anatase TiO2 with 1 Zn for Ti and 1 interstitial Zn in 8 formula units (lowest arrangement found, stress-free, space group P1, the ideal anatase cell's axes a ≤ b) was studied in r2SCAN+rVV10 (remark: not checked against measurements; the cell is polar, so this may be a frozen ferroelectric's response; includes local shifts around the defects), where its ionic polarization from formal charges equals 9.2 μC/cm².
the elementary step C<sub>2</sub>H<sub>6</sub>* → 2CH<sub>3</sub>* on the Mo(321) surface was studied in optB88-vdW//rev-vdW-DF2 (remark: not checked against measurements), where its reaction energy (each species adsorbed separately) equals -1.01 eV.
a Ge dangling bond (backed by two Ge and one O) with added OH near the interface of HfO2 on Ge(001) (0.3 Å into the Ge from interface 2, the lower (001) face of Ge against HfO2) was studied in HISS (remark: one site in one model; the site was built around H, so may be tight; a lower structure may be missing; the passivant also bonds to other atoms; includes a wider rearrangement of the stack; not checked against measurements), where its binding energy (positive if bound) relative to a free OH radical (charge 0 before and after) equals 4.09 eV, its binding energy (positive if bound) relative to a free OH radical (Fermi level at the VBM of Ge) equals 4.09 eV, its binding energy (positive if bound) relative to a free OH radical (Fermi level at mid-gap of Ge) equals 3.90 eV and its binding energy (positive if bound) relative to a free OH radical (Fermi level at the CBM of Ge) equals 3.43 eV.
Within RPBE, bcc Li is found to have a lattice constant a of 3.480 Å. In the lab, Li (Im-3m) shows a = 3.51 Å (bcc, 298 K, isotope 7Li).
gaseous ZrCl2(OMe)⁺ (singlet, cation of: dichloro(methoxo)zirconium) was studied in ωB97X-D3(BJ), where its Zr-Cl distance (center to ligand) equals 2.276 Å, its Zr-O distance equals 1.825 Å, its Cl-Zr-Cl angle equals 112 degrees, its smallest Cl-Zr-O angle equals 109 degrees and its largest Cl-Zr-O angle equals 110 degrees.
Within PBE0-D3(BJ)//ωB97X-D3(BJ), the gas-phase dissociative ionization e⁻ + AlMe(tBu) → Al(tBu) + CH3⁺ + 2 e⁻ (remark: not checked against measurements) is found to have a thermochemical threshold energy at 0 K of 11.98 eV.
Within transition-state theory on rev-vdW-DF2//r2SCAN+rVV10, the reaction PH2(tBu) → C4H10P* + H* (by P-H scission, with the H going to the surface's O, opening one of the surface's Si-O bonds; PH2(tBu) = (tert-butyl)phosphine) on non-crystalline SiO<sub>2</sub> with 4.1 surface OH groups per square nanometer (1.45 nm² periodic slab, gas held at 10 Pa) (remark: this method missed its lab check on sticking probabilities; a lower path may exist; one patch of a glass that a learned potential made; the product can fall back, so it assumes a further step that takes 1 s; the slab has a lower form; with estimated vibrations) is found to have a log10 of the net rate per site in s⁻¹, ignoring competing reactions (150 °C) of -21.6, a log10 of the net rate per site in s⁻¹, ignoring competing reactions (250 °C) of -20.1, a log10 of the net rate per site in s⁻¹, ignoring competing reactions (350 °C) of -19.2 and a log10 of the net rate per site in s⁻¹, ignoring competing reactions (450 °C) of -18.5.
A Cl atom (in Cl3Si; bonded to Si; one of 2 alike) of reacted SiCl4 (split into Cl3Si (on O and Zn) and Cl (on Ga)) on pristine surface of amorphous InGaZnO<sub>4</sub> (θ = 0.86 nm⁻²) was studied in HSE06 ΔSCF on r2SCAN+rVV10 geometries (remark: not checked against measurements; one small patch, and a learned potential made the glass; other products may be lower), where its core-level Cl 2p3/2 binding-energy shift (relative to Cl bonded to Si in gaseous SiCl4) equals -0.80 eV.
Within rev-vdW-DF2//r2SCAN+rVV10, the reaction Mo(CO)6 → Mo(CO)5* + CO* at a full inhibitor layer of pyrrole (bound by pyrrole → C4H4N* + ½ H2; 4.7 per nm²), less one molecule per cell, on bare tungsten(110) (supercell area of 1.48 nm²) (remark: not checked against measurements) is found to have a reaction energy (from the separated reactants to the adsorbed products) of -1.44 eV.
fluorinated α-Al2O3(0001), with 15.3 bridging F per nm², after replacing 2.2 O per nm² by 2 F each (1.37 nm² cell) was studied in r2SCAN+rVV10 (remark: a rebuilt layer, which a real surface needn't reach), where its number of broken back bonds in the cell equals 2.
Within hybrid DFT (HSE06), Cl at a substitutional site in cubic diamond (C) (lowest-energy configuration for each charge state) (remark: the spin is unsure) is found to have a change in formation energy at a hydrostatic volume change of -1.5% (charge 0) of 520 meV, a change in formation energy at a hydrostatic volume change of +1.5% (charge 0) of -512 meV, a change in formation energy at -2% biaxial strain in the (001) plane in the most favourable orientation (charge 0) of 1132 meV, a change in formation energy at +2% biaxial strain in the (001) plane in the most favourable orientation (charge 0) of -1311 meV, a change in formation energy at -1% strain under uniaxial stress along [110] in the most favourable orientation (charge 0) of 243 meV and a change in formation energy at +1% strain under uniaxial stress along [110] in the most favourable orientation (charge 0) of -397 meV.
Within scalar-relativistic LDA, an isolated pair of neutral Kr and Sn atoms (lowest electronic state found, relative to the separate atoms) (remark: not checked against measurements) is found to have an interaction energy (0.7 Å apart) of 901.7 eV, an interaction energy (0.8 Å apart) of 549.5 eV, an interaction energy (0.9 Å apart) of 338.5 eV, an interaction energy (1 Å apart) of 215.4 eV, an interaction energy (1.1 Å apart) of 141.7 eV and an interaction energy (1.2 Å apart) of 95.65 eV.
the gas-phase dissociation TiCl2(NEtMe)⁺ (rearranged) → TiCl2 + NEtMe⁺ (rearranged) was studied in ωB97M-V//ωB97X-D3(BJ) (remark: not checked against measurements), where its dissociation energy at 0 K equals 0.99 eV.
Within ωB97M-V/SMD//B3LYP-D4, aqueous B(OH)2-OSi(OH)3 (before any attack on the bond shown by the dash) is found to have a B-O Wiberg bond order (bond to the leaving group) of 0.94, an intrinsic atomic orbital charge on the central B of 0.99 e, an intrinsic atomic orbital charge on the leaving O of -0.89 e, a HOMO energy of -11.565 eV and a LUMO energy (may be a diffuse state) of 0.490 eV.
a free-standing (110) film of 8 cation layers cut from polar orthorhombic (Pca21) HfO2 (polar axis c, with 4 H2O taken up on each face per 36 Å² cell) was studied in r2SCAN+rVV10 (remark: not checked against measurements; some molecules are loosely bound and turn easily; sensitive to the arrangement of H; the k-mesh can miss a band edge), where its electron affinity (from the bulk band edge, mean of both faces) equals 1.75 eV.
a single Mo adatom at an A step (with a square microfacet) of Rh(111) was studied in r2SCAN+rVV10 (remark: this method missed its lab check on barriers; the adatom is metastable, as it's lower once it enters or rearranges the surface; the slab's magnetism may be an artefact), where its hopping barrier on the upper terrace equals 0.438 eV, its hopping barrier along the step's foot equals 0.833 eV, its barrier for descending the step by a hop, from its upper edge equals 1.024 eV, its Ehrlich-Schwoebel barrier by a hop (descent saddle less terrace saddle) equals 0.743 eV, its barrier for descending the step by exchange, from its upper edge equals 0.248 eV and its Ehrlich-Schwoebel barrier by exchange (descent saddle less terrace saddle) equals -0.032 eV.
A Zn atom (bonded to 4 O; 3.95 Å from the defect) at interstitial H (charge -1; as H on metal; nearest metals In at 1.7 Å, Ga at 2.6 Å, Zn at 2.7 Å, Ga at 2.8 Å and Zn at 3.1 Å) in amorphous In-Ga-Zn oxide (In:Ga:Zn = 2:1:3) was studied in LAK on r2SCAN geometries (remark: such values missed their lab check; a learned potential made the glass; usually not the lowest form at this charge; includes a lasting rearrangement of the glass), where its quadrupole coupling C_Q of ⁶⁷Zn equals 24.8 MHz.
Within r2SCAN+rVV10, one Re atom on free-standing monolayer 1H-MoS2 with two neighbouring empty S columns (remark: this method missed its lab check) is found to have an energy relative to bulk Re (at its deepest site) of 2.05 eV, an energy relative to bulk Re (at the transition state for passing through) of 4.00 eV, an energy relative to an adatom on the pristine sheet (at its deepest site) of -4.22 eV and an energy relative to an adatom on the pristine sheet (at the transition state for passing through) of -2.27 eV.
wurtzite Zn<sub>0.67</sub>Mg<sub>0.33</sub>O containing 8.33 at.% strontium relative to total cations (unstressed, disorder represented by a single Zn<sub>28</sub>Mg<sub>16</sub>Sr<sub>4</sub>O<sub>48</sub> quasirandom cell) was studied in DFT (r2SCAN) (remark: the same calculation in r2SCAN+rVV10 missed its lab check), where its optical permittivity perpendicular to c equals 3.60 and its optical permittivity along c equals 3.65.
Within ωB97M-V without VV10//ωB97X-D3(BJ), gaseous Si(CH2Ph)F3 (name: (benzyl)trifluorosilane) is found to have a dipole moment of 2.29 D.
the gas-phase dissociation CF3CF2CHF2 → n-C3F7 + H (parent molecule: 1,1,1,2,2,3,3-heptafluoropropane) was studied in ωB97M-V//ωB97X-D3(BJ) (remark: not checked against measurements), where its bond dissociation energy at 0 K equals 4.33 eV.
An O atom (bonded to 3 In and 1 Zn; 3.51 Å from the defect) at an O vacancy holding one H (charge -1; as H on metal; the missing O was bonded to 1 In and 3 Zn; nearest metals Zn at 1.8 Å, Zn at 2.2 Å, In at 2.3 Å, Zn at 2.5 Å and Zn at 3.1 Å) in amorphous indium-zinc oxide (1:5 In:Zn) was studied in HSE06 on r2SCAN geometries (remark: such values missed their lab check; a learned potential made the glass; it may ionize in a larger cell; metals trap two of the electrons, and in HSE06 such forms are almost never as stable as charge +1), where its quadrupole coupling C_Q of ¹⁷O equals 2.66 MHz.
Within r2SCAN-D4//ωB97X-D3(BJ), the gas-phase reaction MoO2Br2 + Si(OOH)(OSiH3)3 → MoO(OOSi(OSiH3)3)(OH)Br2 (second reactant: a molecular model of a hydroperoxide; surface modeled: silica) (remark: not checked against measurements; the new group bends back onto the metal, which a surface may not allow) is found to have a reaction enthalpy at 298 K of -32.5 kJ/mol.
chlorine incorporated in place of oxygen in an amorphous In-Zn-O network (In-to-Zn ratio of 5 to 1) (O site, first coordination shell in the undefected structure: 3 In at 2.04, 2.11, 2.15 Å) was studied in HISS (remark: a learned potential made the glass; not checked against measurements; one site in one model; includes a lasting rearrangement of the glass), where its transition level below conduction band (+1/-1) equals -1.18 eV.